DFT results

ThZr5Ge2O16 [P-42m]; r2SCAN; average volume per atom: 11.6 Å³ per atom